{"compound": "As2Co2Th", "space_group": "P4/nmm", "method": "r2SCAN + spin-orbit coupling", "orbital contribution to the Th magnetic moment with spins oriented along the c axis [μ_B]": -0.025, "orbital moment of Th for a-axis magnetisation [μ_B]": -0.022}
{"compound": "CuGa2Y8", "space_group": "C2/m", "method": "DFT-r2SCAN", "energy above the convex hull [meV per atom]": 74, "crystal binding energy relative to isolated atoms [eV per atom]": 4.13, "total DOS at the Fermi energy [per eV per atom]": 0.63, "unrenormalized Sommerfeld coefficient γ_0 [mJ/(mol K²)]": 16.3}
{"compound": "Rb2CePuSe4", "space_group": "P2/m", "method": "r2SCAN+rVV10 shifted to the HSE06 gap", "calculated optical absorption onset relative to E_g [eV]": 0.02, "optical absorption edge at 10 μm⁻¹ (direct transitions only) [eV]": 3.13, "absorption coefficient at 589 nm from direct transitions [per μm]": 0.00, "limiting efficiency of a 0.5-micrometre-thick solar cell based on the direct absorption spectrum [%]": 11.3}
{"compound": "Ti5Au2C3", "space_group": "R-3m", "system": "197Au Mössbauer spectrum", "method": "DFT-r2SCAN", "quadrupole splitting ΔE_Q of Au [mm/s]": -3.45, "electric field gradient V_zz at Au [×10²¹ V/m²]": -32.5, "(V_xx − V_yy)/V_zz at the Au site": 0.00}
{"compound": "tetragonal sodium orthophosphate", "system": "calculated at 300 K", "method": "DFT-r2SCAN", "v_median of heat-carrying phonons [km s⁻¹]": 2.5}
{"compound": "Sr(BrO3)2·H2O", "space_group": "C2/c", "system": "mobile holes (h⁺)", "method": "HSE06 + spin-orbit coupling", "remark": "The holes are so heavy that they may hop rather than move in bands, which the calculation assumes", "S (600 K, doping 1e+18 cm⁻³) [uV/K]": 822, "S (600 K, doping 1e+19 cm⁻³) [uV/K]": 624, "S (600 K, doping 1e+20 cm⁻³) [uV/K]": 425, "S (600 K, doping 1e+21 cm⁻³) [uV/K]": 226}
{"compound": "Al4AuCa2Pd3", "space_group": "P-4m2", "method": "DFT-r2SCAN", "magnitude of the Au quadrupole coupling constant [MHz]": 206, "highest zero-field quadrupole resonance frequency of the Au nuclei [MHz]": 103}
{"compound": "Co2GaIn", "space_group": "P4/mmm", "method": "r2SCAN + spin-orbit coupling", "MAE per unit volume [MJ/m³]": 0.50, "magnetic anisotropy energy (MAE) [meV per magnetic atom]": 0.084}
{"compound": "Rb2Se3Te2", "space_group": "C2/m", "method": "r2SCAN+rVV10", "visible light transmittance of a 10 nm film [%]": 43}
{"compound": "HfAuZn3", "space_group": "Pnma", "method": "DFT-r2SCAN", "magnitude of the Au quadrupole coupling constant [MHz]": 293, "highest zero-field quadrupole resonance frequency of the Au nuclei [MHz]": 157}
{"compound": "BiInS2", "space_group": "C2/c", "system": "mobile electrons", "method": "HSE06 + spin-orbit coupling", "S (300 K, doping 1e+18 cm⁻³) [uV/K]": -1, "S (300 K, doping 1e+19 cm⁻³) [uV/K]": -1, "S (300 K, doping 1e+20 cm⁻³) [uV/K]": -1, "S (300 K, doping 1e+21 cm⁻³) [uV/K]": 0}
{"compound": "AlIn3N4", "space_group": "Cm", "system": "point defect Fe_{In}, Wyckoff position 2a at (0, 0, 0), chemical potentials set by the host's decomposition phases", "method": "r2SCAN with HSE06 band edges", "charge-state +3 formation energy (E_F at the VB maximum) [eV]": -0.40, "charge-state +2 formation energy (E_F at the VB maximum) [eV]": -0.56}
{"compound": "AgPd3Pt", "space_group": "C2/m", "method": "DFT-r2SCAN", "electric field gradient V_zz at Pt [×10²¹ V/m²]": -5.58, "(V_xx − V_yy)/V_zz at the Pt site": 0.29, "(V_xx − V_yy)/V_zz at the Ag site": 0.19}
{"compound": "Pd6AgAu", "space_group": "P4/mmm", "system": "197Au Mössbauer spectrum", "method": "DFT-r2SCAN", "quadrupole splitting ΔE_Q of Au [mm/s]": -0.01}
{"compound": "SiO2 (001) (α-cristobalite type) with a Pd (001) overlayer", "method": "r2SCAN+rVV10", "interlayer distance at the interface [angstrom]": 2.18}
{"compound": "AgCuAl2Se4", "space_group": "I-42m", "method": "DFT-r2SCAN", "remark": "signs depend on the cell's orientation", "r63 [pm/V]": -0.17, "r41 [pm/V]": 0.09}
{"compound": "IrMn3Nb2", "space_group": "C2", "method": "DFT-r2SCAN", "ω_p [eV]": 1.89, "r.m.s. Fermi speed [×10⁵ m/s]": 1.49, "ρλ [×10⁻¹⁶ Ω m²]": 22.3, "lowest Drude plasma frequency [eV]": 1.72, "maximum plasma frequency [eV]": 2.05, "resistivity scaling figure of merit ρλ for the best axis [×10⁻¹⁶ Ω m²]": 19.3}
{"compound": "rhombohedral LaAlO3", "space_group": "R-3c", "system": "Sr on La's site next to interstitial H", "method": "DFT-HSE06", "E_bind (p-type limit, E_F = E_v, energy released on pairing) [eV]": 0.00, "E_bind (E_F = E_v + E_g/2, energy released on pairing) [eV]": 0.24, "E_bind (n-type limit, E_F = E_c, energy released on pairing) [eV]": -0.12}
{"compound": "FeGa2Ni9", "space_group": "P4/mmm", "method": "r2SCAN + spin-orbit coupling", "orbital contribution to the Fe magnetic moment with spins oriented along the c axis [μ_B]": 0.050, "orbital moment of Fe for a-axis magnetisation [μ_B]": 0.048}
{"compound": "Ca2Co2Ga3", "space_group": "C2/m", "method": "DFT-r2SCAN", "paramagnetic Curie–Weiss temperature [K]": -8.4}
{"compound": "Na8GeAs4", "space_group": "Fd-3m", "system": "Ge vacancy", "method": "DFT-HSE06", "remark": "further charges may be stable", "ε(+2/+1) − E_v [eV]": 0.40, "E_c − ε(+2/+1) [eV]": 0.30}
{"compound": "orthorhombic Mo2C (010) grown on orthorhombic GdAlO3 (110)", "method": "r2SCAN+rVV10", "shortest nearest-neighbor distance across the interface [angstrom]": 2.07, "interfacial dipole [eV]": 1.30}
{"compound": "marcasite-type iron diselenide", "space_group": "Pnnm", "system": "mobile electrons", "method": "HSE06 + spin-orbit coupling", "S (900 K, doping 1e+18 cm⁻³) [uV/K]": -701, "S (900 K, doping 1e+19 cm⁻³) [uV/K]": -504, "S (900 K, doping 1e+20 cm⁻³) [uV/K]": -315, "S (900 K, doping 1e+21 cm⁻³) [uV/K]": -178}
{"compound": "Ba5O10Ru2", "space_group": "P63/mmc", "method": "r2SCAN + spin-orbit coupling", "magnetic anisotropy energy (MAE) [meV per magnetic atom]": -0.20}
{"compound": "CdCu2S2SiTe2", "space_group": "Fmm2", "method": "DFT-r2SCAN", "rms atomic displacement of copper per Cartesian direction at 298 K [angstrom]": 0.136, "rms atomic displacement of cadmium per Cartesian direction at 298 K [angstrom]": 0.137, "rms atomic displacement of silicon per Cartesian direction at 298 K [angstrom]": 0.093, "rms atomic displacement of tellurium per Cartesian direction at 298 K [angstrom]": 0.104, "rms atomic displacement of sulfur per Cartesian direction at 298 K [angstrom]": 0.103}
{"compound": "Ag2AuZn2", "space_group": "C2/m", "system": "197Au Mössbauer spectrum", "method": "DFT-r2SCAN", "quadrupole splitting ΔE_Q of Au [mm/s]": 0.36, "electric field gradient V_zz at Au [×10²¹ V/m²]": 3.28, "(V_xx − V_yy)/V_zz at the Au site": 0.53}
{"compound": "Fr2O12W3Zr", "space_group": "C2", "system": "point defect W_{Zr}, in the growth limit that most favours this defect", "method": "r2SCAN with HSE06 band edges", "remark": "further charges may be stable", "charge-state +2 formation energy (E_F at the VB maximum) [eV]": -7.56}
{"compound": "Au2NbNi3", "space_group": "Cmmm", "method": "DFT-r2SCAN", "magnitude of the Au quadrupole coupling constant [MHz]": 42.7, "highest zero-field quadrupole resonance frequency of the Au nuclei [MHz]": 21.4}
{"compound": "orthorhombic praseodymium orthoborate", "system": "point defect B_{i}", "method": "r2SCAN with HSE06 band edges", "remark": "further charges may be stable; 4f levels left out", "ε(+3/+1) − E_v [eV]": 3.69, "E_c − ε(+3/+1) [eV]": 2.66}
{"compound": "MgMnPd2", "space_group": "P4/mmm", "method": "r2SCAN + spin-orbit coupling", "orbital contribution to the Mn magnetic moment with spins oriented along the c axis [μ_B]": 0.011, "orbital contribution to the Pd magnetic moment with spins oriented along the c axis [μ_B]": 0.017, "orbital moment of Mn for a-axis magnetisation [μ_B]": 0.008, "orbital moment of Pd for a-axis magnetisation [μ_B]": 0.016}
{"compound": "Na2LuMoO4(PO4)", "space_group": "Ibca", "system": "interstitial O, in the growth that favours it most", "method": "r2SCAN with HSE06 band edges", "charge-state +2 formation energy (E_F at the VB maximum) [eV]": 0.11, "charge-state +1 formation energy (E_F at the VB maximum) [eV]": 0.56}
{"compound": "AuBa2GeSi2", "space_group": "Fmmm", "method": "DFT-r2SCAN", "(V_xx − V_yy)/V_zz at the Si site": 0.28}